Crystal  Case  Theory  d_min(H_ads···S_surf), nonbonded [Å]  Maximum change in Si–N bond length upon adsorption [Å]  Maximum change in C–N bond length upon adsorption [Å]
SiMe2(NMe2)2 adsorbed on a free monolayer of MoS2, with one top S in 16 missing  coverage 0.72 × 10¹⁴ cm⁻², molecular state  r²SCAN+rVV10  2.81  0.032  0.010